Computed values

An oxygen–hafnium divacancy in m-hafnium oxide (on O bonded to 3 Hf at 2.08 Å on average, magnetization 0 μB per cell at charge 0 and 1 μB per cell at charge -1, not the lowest-energy form at charge 0) was studied in HISS (remark: a lower electronic state was found; one charge is never the lowest (negative U); one vibration describes it poorly; such values missed their lab check), where its Huang–Rhys factor in charge state 0, starting from the geometry of charge state -1 equals 41, its effective vibrational quantum ħΩ at charge 0 along the generalized coordinate Q between charge states 0 and -1 equals 92 meV, its Huang–Rhys factor in charge state -1, starting from the geometry of charge state 0 equals 120 and its effective vibrational quantum ħΩ at charge -1 along the generalized coordinate Q between charge states 0 and -1 equals 34 meV.
Within DD-r²SCAN, a defect pair of Sn on the Si site and Ge on the Si site in low quartz (silica) (total magnetization (μB): 0 for q = 0, 1 for q = -1) (remark: the same atoms are lower as another defect; one vibration describes it poorly; such values missed their lab check) is found to have a Huang–Rhys factor in charge state 0, starting from the geometry of charge state -1 of 91, an effective vibrational quantum ħΩ at charge 0 along the generalized coordinate Q between charge states 0 and -1 of 22 meV, a Huang–Rhys factor in charge state -1, starting from the geometry of charge state 0 of 56, an effective vibrational quantum ħΩ at charge -1 along the generalized coordinate Q between charge states 0 and -1 of 28 meV and a 0 K emission peak width (FWHM) for capture of a VBM hole by the -1 charge state of 0.66 eV.
Within r2SCAN meta-GGA, vanadium (V, which isn't a vacancy) on La's site in hexagonal La2O3 [P-3m1] (net spin 2 μB at charge 0 and 3 μB at charge -1) (remark: one vibration describes it poorly; from an extrapolated curve; such values missed their lab check) is found to have a Huang–Rhys factor in charge state -1, starting from the geometry of charge state 0 of 55.
Within HSE06 hybrid DFT, P on the O site in ZnO (zinc oxide) (total magnetization (μB): 0 for q = +1, 1 for q = 0) (remark: one charge is never the lowest (negative U); a lower electronic state was found; one vibration describes it poorly; such values missed their lab check) is found to have a Huang–Rhys factor in charge state +1, starting from the geometry of charge state 0 of 26, an effective vibrational quantum ħΩ at charge +1 along the generalized coordinate Q between charge states +1 and 0 of 42 meV and an effective vibrational quantum ħΩ at charge 0 along the generalized coordinate Q between charge states +1 and 0 of 33 meV.